DFT results

## SrRh2As2 (strontium rhodium arsenide) (I4/mmm, tetragonal), cell and coordinates from the r²SCAN meta-GGA
PBEsol results
Sharvin conductance per unit area through the (001) plane: 0.474 ×10¹⁵ S/m²
Sharvin conductance per unit area through the (100) plane: 0.490 ×10¹⁵ S/m²
Sharvin conductance per unit area through the (110) plane: 0.519 ×10¹⁵ S/m²
Sharvin conductance per unit area through the (101) plane: 0.501 ×10¹⁵ S/m²
Sharvin conductance per unit area through the (111) plane: 0.522 ×10¹⁵ S/m²

## CsCl-type LaTl (Pm-3m, cubic), cell and coordinates from the r²SCAN meta-GGA
r²SCAN results
Sharvin conductance per unit area through the (001) plane: 0.300 ×10¹⁵ S/m²
Sharvin conductance per unit area through the (110) plane: 0.309 ×10¹⁵ S/m²
Sharvin conductance per unit area through the (111) plane: 0.298 ×10¹⁵ S/m²

## Li2BaSi (lithium barium silicide) (Pmmn, orthorhombic), crystal structure from r2SCAN, cell edges a, c, b in order of increasing length
r²SCAN results
remark: its Fermi surface is small, so slight doping could change this greatly
Sharvin conductance per unit area through the (001) plane: 0.0266 ×10¹⁵ S/m²
Sharvin conductance per unit area through the (100) plane: 0.0440 ×10¹⁵ S/m²
Sharvin conductance per unit area through the (010) plane: 0.0254 ×10¹⁵ S/m²
Sharvin conductance per unit area through the (110) plane: 0.0399 ×10¹⁵ S/m²
Sharvin conductance per unit area through the (101) plane: 0.0405 ×10¹⁵ S/m²
Sharvin conductance per unit area through the (011) plane: 0.0309 ×10¹⁵ S/m²

## Al-Mo compound Al8Mo3 (C2/m, monoclinic)
r²SCAN results
remark: not checked against measurements; it has a gap in HSE06, so may be no metal
Sharvin conductance per unit area through the (111) plane: 0.0145 ×10¹⁵ S/m²
direction-averaged specific Sharvin conductance: 0.0166 ×10¹⁵ S/m²

## La2RhSi3 (P6/mmm), r2SCAN structure
HSE06 results
Sharvin conductance per unit area through the (0001) plane: 0.263 ×10¹⁵ S/m²
Sharvin conductance per unit area through the (10-10) plane: 0.203 ×10¹⁵ S/m²
Sharvin conductance per unit area through the (11-20) plane: 0.206 ×10¹⁵ S/m²
Sharvin conductance per unit area through the (10-11) plane: 0.258 ×10¹⁵ S/m²

## beta-ZrSi (Cmcm)
r²SCAN results
remark: not checked against measurements
Sharvin conductance per unit area through the (111) plane: 0.313 ×10¹⁵ S/m²
direction-averaged specific Sharvin conductance: 0.322 ×10¹⁵ S/m²

## delta-Ni3Sb, crystal structure from r2SCAN, cell edges a, c, b in order of increasing length
HSE06 results
Sharvin conductance per unit area through the (111) plane: 0.908 ×10¹⁵ S/m²

## Au5Sn (R32), r2SCAN structure
PBEsol results
Sharvin conductance per unit area through the (0001) plane: 0.470 ×10¹⁵ S/m²
Sharvin conductance per unit area through the (10-10) plane: 0.644 ×10¹⁵ S/m²
Sharvin conductance per unit area through the (11-20) plane: 0.639 ×10¹⁵ S/m²
Sharvin conductance per unit area through the (10-11) plane: 0.619 ×10¹⁵ S/m²

## A15 triniobium aluminide (Pm-3n, cubic)
HSE06 results
remark: not checked against measurements; the lattice has imaginary phonons at 295 K in one or more functionals; this method has a lower state, which isn't used
Sharvin conductance per unit area through the (001) plane: 0.932 ×10¹⁵ S/m²
Sharvin conductance per unit area through the (110) plane: 1.01 ×10¹⁵ S/m²
Sharvin conductance per unit area through the (111) plane: 1.03 ×10¹⁵ S/m²
direction-averaged specific Sharvin conductance: 0.998 ×10¹⁵ S/m²

## ZrCuSi (zirconium copper silicide) (Pnma, orthorhombic), structure optimized with r2SCAN, axes chosen so that c > a > b
r²SCAN + SOC results
Sharvin conductance per unit area through the (111) plane: 0.368 ×10¹⁵ S/m²

## Li5Ni3N3 (lithium nickel nitride) (P-62m, hexagonal)
PBEsol results
remark: not checked against measurements
Sharvin conductance per unit area through the (0001) plane: 1.29 ×10¹⁵ S/m²
Sharvin conductance per unit area through the (10-10) plane: 0.121 ×10¹⁵ S/m²
Sharvin conductance per unit area through the (11-20) plane: 0.127 ×10¹⁵ S/m²
Sharvin conductance per unit area through the (10-11) plane: 1.10 ×10¹⁵ S/m²
direction-averaged specific Sharvin conductance: 0.660 ×10¹⁵ S/m²

## ScIr3B4 (scandium iridium boride) (P63/m, hexagonal), cell and coordinates from the r²SCAN meta-GGA
PBEsol results
Sharvin conductance per unit area through the (0001) plane: 0.169 ×10¹⁵ S/m²
Sharvin conductance per unit area through the (10-10) plane: 0.128 ×10¹⁵ S/m²
Sharvin conductance per unit area through the (11-20) plane: 0.127 ×10¹⁵ S/m²
Sharvin conductance per unit area through the (10-11) plane: 0.159 ×10¹⁵ S/m²

## α-NbPd3
LAK results
remark: not checked against measurements
Sharvin conductance per unit area through the (001) plane: 0.441 ×10¹⁵ S/m²
Sharvin conductance per unit area through the (100) plane: 0.599 ×10¹⁵ S/m²
Sharvin conductance per unit area through the (110) plane: 0.645 ×10¹⁵ S/m²
Sharvin conductance per unit area through the (101) plane: 0.570 ×10¹⁵ S/m²
Sharvin conductance per unit area through the (111) plane: 0.623 ×10¹⁵ S/m²
direction-averaged specific Sharvin conductance: 0.563 ×10¹⁵ S/m²

## C15 HfMo2, cell and coordinates from the r²SCAN meta-GGA
r²SCAN results
Sharvin conductance per unit area through the (001) plane: 0.614 ×10¹⁵ S/m²
Sharvin conductance per unit area through the (110) plane: 0.621 ×10¹⁵ S/m²
Sharvin conductance per unit area through the (111) plane: 0.607 ×10¹⁵ S/m²

## D0a Cu3Al, axes labelled so that a is shorter than b
r²SCAN results
remark: not checked against measurements
Sharvin conductance per unit area through the (111) plane: 0.983 ×10¹⁵ S/m²
direction-averaged specific Sharvin conductance: 0.975 ×10¹⁵ S/m²

## Nb3S4 (P63/m), r2SCAN structure
r²SCAN results
Sharvin conductance per unit area through the (0001) plane: 0.308 ×10¹⁵ S/m²
Sharvin conductance per unit area through the (10-10) plane: 0.102 ×10¹⁵ S/m²
Sharvin conductance per unit area through the (11-20) plane: 0.102 ×10¹⁵ S/m²
Sharvin conductance per unit area through the (10-11) plane: 0.287 ×10¹⁵ S/m²

## Pt-Al compound Pt3Al (Pm-3m, cubic), cell and coordinates from the r²SCAN meta-GGA
LAK results
remark: the lattice has imaginary phonons at 295 K in one or more functionals
Sharvin conductance per unit area through the (001) plane: 0.754 ×10¹⁵ S/m²
Sharvin conductance per unit area through the (110) plane: 0.724 ×10¹⁵ S/m²
Sharvin conductance per unit area through the (111) plane: 0.745 ×10¹⁵ S/m²

## MoNi4 (I4/m), r2SCAN structure
PBEsol results
Sharvin conductance per unit area through the (001) plane: 0.790 ×10¹⁵ S/m²
Sharvin conductance per unit area through the (100) plane: 0.661 ×10¹⁵ S/m²
Sharvin conductance per unit area through the (110) plane: 0.664 ×10¹⁵ S/m²
Sharvin conductance per unit area through the (101) plane: 0.754 ×10¹⁵ S/m²
Sharvin conductance per unit area through the (111) plane: 0.730 ×10¹⁵ S/m²

## Hf-Ni compound HfNi3 (P63/mmc, hexagonal), cell and coordinates from the r²SCAN meta-GGA
PBEsol results
Sharvin conductance per unit area through the (0001) plane: 0.342 ×10¹⁵ S/m²
Sharvin conductance per unit area through the (10-10) plane: 0.179 ×10¹⁵ S/m²
Sharvin conductance per unit area through the (11-20) plane: 0.180 ×10¹⁵ S/m²
Sharvin conductance per unit area through the (10-11) plane: 0.271 ×10¹⁵ S/m²

## Lu-Zn compound LuZn3 (Pnma, orthorhombic), structure optimized with r2SCAN, axes chosen so that c > a > b
r²SCAN results
Sharvin conductance per unit area through the (111) plane: 0.508 ×10¹⁵ S/m²

## CaAg2Ge2 (calcium silver germanide) (I4/mmm, tetragonal)
TASK results
remark: not checked against measurements
Sharvin conductance per unit area through the (001) plane: 0.550 ×10¹⁵ S/m²
Sharvin conductance per unit area through the (100) plane: 0.418 ×10¹⁵ S/m²
Sharvin conductance per unit area through the (110) plane: 0.436 ×10¹⁵ S/m²
Sharvin conductance per unit area through the (101) plane: 0.445 ×10¹⁵ S/m²
Sharvin conductance per unit area through the (111) plane: 0.441 ×10¹⁵ S/m²
direction-averaged specific Sharvin conductance: 0.473 ×10¹⁵ S/m²

## Heusler Cu2TiAl, cell and coordinates from the r²SCAN meta-GGA
r²SCAN results
Sharvin conductance per unit area through the (001) plane: 0.605 ×10¹⁵ S/m²
Sharvin conductance per unit area through the (110) plane: 0.646 ×10¹⁵ S/m²
Sharvin conductance per unit area through the (111) plane: 0.691 ×10¹⁵ S/m²

## YVB4 (Pbam), r2SCAN structure, axes c < a < b
LAK results
Sharvin conductance per unit area through the (001) plane: 0.212 ×10¹⁵ S/m²
Sharvin conductance per unit area through the (100) plane: 0.126 ×10¹⁵ S/m²
Sharvin conductance per unit area through the (010) plane: 0.178 ×10¹⁵ S/m²
Sharvin conductance per unit area through the (110) plane: 0.142 ×10¹⁵ S/m²
Sharvin conductance per unit area through the (101) plane: 0.196 ×10¹⁵ S/m²
Sharvin conductance per unit area through the (011) plane: 0.211 ×10¹⁵ S/m²

## ZrCoP (zirconium cobalt phosphide) (Pnma, orthorhombic), structure optimized with r2SCAN, axes chosen so that c > a > b
r²SCAN + SOC results
Sharvin conductance per unit area through the (001) plane: 0.0558 ×10¹⁵ S/m²
Sharvin conductance per unit area through the (100) plane: 0.0458 ×10¹⁵ S/m²
Sharvin conductance per unit area through the (010) plane: 0.0713 ×10¹⁵ S/m²
Sharvin conductance per unit area through the (110) plane: 0.0667 ×10¹⁵ S/m²
Sharvin conductance per unit area through the (101) plane: 0.0537 ×10¹⁵ S/m²
Sharvin conductance per unit area through the (011) plane: 0.0689 ×10¹⁵ S/m²

## Pd-Ga compound Pd5Ga3 (Pbam, orthorhombic), r2SCAN-optimized geometry with lattice parameters c < a < b
r²SCAN + SOC results
Sharvin conductance per unit area through the (111) plane: 0.445 ×10¹⁵ S/m²

## Lu-Pb compound Lu5Pb3 (P63/mcm, hexagonal), cell and coordinates from the r²SCAN meta-GGA
LAK results
Sharvin conductance per unit area through the (0001) plane: 0.212 ×10¹⁵ S/m²
Sharvin conductance per unit area through the (10-10) plane: 0.159 ×10¹⁵ S/m²
Sharvin conductance per unit area through the (11-20) plane: 0.161 ×10¹⁵ S/m²
Sharvin conductance per unit area through the (10-11) plane: 0.199 ×10¹⁵ S/m²

## MnP-type PdSi (Pnma), r2SCAN structure, axes b < a < c
r²SCAN + SOC results
Sharvin conductance per unit area through the (111) plane: 0.546 ×10¹⁵ S/m²

## TiIr (P4/mmm), r2SCAN structure
LAK results
remark: the lattice has imaginary phonons at 295 K in one or more functionals
Sharvin conductance per unit area through the (001) plane: 1.15 ×10¹⁵ S/m²
Sharvin conductance per unit area through the (100) plane: 0.836 ×10¹⁵ S/m²
Sharvin conductance per unit area through the (110) plane: 0.858 ×10¹⁵ S/m²
Sharvin conductance per unit area through the (101) plane: 1.08 ×10¹⁵ S/m²
Sharvin conductance per unit area through the (111) plane: 1.03 ×10¹⁵ S/m²

## Y5Si3 (P63/mcm), r2SCAN structure
r²SCAN results
Sharvin conductance per unit area through the (0001) plane: 0.199 ×10¹⁵ S/m²
Sharvin conductance per unit area through the (10-10) plane: 0.162 ×10¹⁵ S/m²
Sharvin conductance per unit area through the (11-20) plane: 0.161 ×10¹⁵ S/m²
Sharvin conductance per unit area through the (10-11) plane: 0.193 ×10¹⁵ S/m²

## Y-Mg-Ga compound YMgGa (P-62m, hexagonal), cell and coordinates from the r²SCAN meta-GGA
r²SCAN results
Sharvin conductance per unit area through the (0001) plane: 0.102 ×10¹⁵ S/m²
Sharvin conductance per unit area through the (10-10) plane: 0.0492 ×10¹⁵ S/m²
Sharvin conductance per unit area through the (11-20) plane: 0.0481 ×10¹⁵ S/m²
Sharvin conductance per unit area through the (10-11) plane: 0.0900 ×10¹⁵ S/m²

## B11 TiAu (P4/nmm, tetragonal), cell and coordinates from the r²SCAN meta-GGA
LAK results
Sharvin conductance per unit area through the (001) plane: 0.339 ×10¹⁵ S/m²
Sharvin conductance per unit area through the (100) plane: 0.635 ×10¹⁵ S/m²
Sharvin conductance per unit area through the (110) plane: 0.591 ×10¹⁵ S/m²
Sharvin conductance per unit area through the (101) plane: 0.580 ×10¹⁵ S/m²
Sharvin conductance per unit area through the (111) plane: 0.565 ×10¹⁵ S/m²

## Ca-Pd-Al compound CaPd2Al3 (P6/mmm, hexagonal), cell and coordinates from the r²SCAN meta-GGA
HSE06 results
Sharvin conductance per unit area through the (0001) plane: 0.455 ×10¹⁵ S/m²
Sharvin conductance per unit area through the (10-10) plane: 0.346 ×10¹⁵ S/m²
Sharvin conductance per unit area through the (11-20) plane: 0.339 ×10¹⁵ S/m²
Sharvin conductance per unit area through the (10-11) plane: 0.462 ×10¹⁵ S/m²